First-principles data

* SrMoF6 (R-3): GGA-PBEsol shear sound speed (polycrystalline) 2.429 km s⁻¹, elastic Debye temperature θD 295.7 K
* Ga3Cd3Sb3SeS2 (Cm): MACE-MPA-0 (machine-learned potential) shear sound speed (polycrystalline) 1.949 km s⁻¹, elastic Debye temperature θD 212.3 K
* Rh5IrW2 (Amm2): PET-OMat-S (machine-learned potential) shear sound speed (polycrystalline) 3.130 km s⁻¹, elastic Debye temperature θD 427.2 K
* CdHg3Te3Se (Cm): PET-OMat-S (machine-learned potential) shear sound speed (polycrystalline) 1.425 km s⁻¹, elastic Debye temperature θD 145.2 K
* KLaIn2I5Cl (P1): GGA-PBEsol shear sound speed (polycrystalline) 0.766 km s⁻¹, elastic Debye temperature θD 73.07 K
* YInO3 (Pna21): GGA-PBEsol shear sound speed (polycrystalline) 2.980 km s⁻¹, elastic Debye temperature θD 423.6 K
* CuCdCa4O6 (C2/m): HSE shear sound speed (polycrystalline) 3.271 km s⁻¹, elastic Debye temperature θD 458.7 K
* CoRhCaP2 (I-4m2): GGA-PBEsol shear sound speed (polycrystalline) 3.614 km s⁻¹, elastic Debye temperature θD 490.1 K
* CaSrCl2Br2 (P-1): SevenNet-l3i5 (machine-learned potential) shear sound speed (polycrystalline) 1.704 km s⁻¹, elastic Debye temperature θD 178.7 K
* IrPt2Cu (Pmmm): GGA-PBEsol shear sound speed (polycrystalline) 2.251 km s⁻¹, elastic Debye temperature θD 312.5 K
* AgCo3Ru2 (P4/mmm): HSE (remark: doubtful: it relaxed to a cell whose proportions differ from the given one's by over 8%) shear sound speed (polycrystalline) 2.531 km s⁻¹, elastic Debye temperature θD 350.4 K
* TlRb2KCl6 (R-3): HSE shear sound speed (polycrystalline) 1.190 km s⁻¹, elastic Debye temperature θD 123.6 K
* La3Ti3Al2C2 (Fmmm): HSE shear sound speed (polycrystalline) 3.273 km s⁻¹, elastic Debye temperature θD 393.5 K
* Sn2Zn2Cu4SeS7 (Pm): GGA-PBEsol shear sound speed (polycrystalline) 2.488 km s⁻¹, elastic Debye temperature θD 307.0 K
* Ga2BP3 (I-4m2): GGA-PBEsol shear sound speed (polycrystalline) 4.147 km s⁻¹, elastic Debye temperature θD 532.4 K
* ZnHg2CdTe3S (Pm): Stillinger-Weber (force field) shear sound speed (polycrystalline) 1.560 km s⁻¹, elastic Debye temperature θD 168.3 K
* AlGaCdSTe3 (P1): GGA-PBEsol shear sound speed (polycrystalline) 1.872 km s⁻¹, elastic Debye temperature θD 201.1 K
* Ga2CuAgSeSTe2 (P1): GGA-PBEsol shear sound speed (polycrystalline) 1.992 km s⁻¹, elastic Debye temperature θD 228.9 K
* AlGa4P2As3 (R3m): GGA-PBEsol shear sound speed (polycrystalline) 3.173 km s⁻¹, elastic Debye temperature θD 376.2 K
* PdKRbBrCl3 (Pm): PET-MAD-S 1.6 (machine-learned potential) shear sound speed (polycrystalline) 1.658 km s⁻¹, elastic Debye temperature θD 172.8 K
* Ga2ZnSe2S2 (C2): PET-OMat-S+D3(BJ) (machine-learned potential) shear sound speed (polycrystalline) 2.519 km s⁻¹, elastic Debye temperature θD 297.1 K
* GeSi2 (C2/m): r²SCAN shear sound speed (polycrystalline) 4.388 km s⁻¹, elastic Debye temperature θD 523.9 K
* VTaY2O8 (I-4m2): PET-OMAD-S (machine-learned potential) shear sound speed (polycrystalline) 2.932 km s⁻¹, elastic Debye temperature θD 408.9 K
* MoLiCl6 (R-3): GGA-PBEsol shear sound speed (polycrystalline) 1.961 km s⁻¹, elastic Debye temperature θD 230.6 K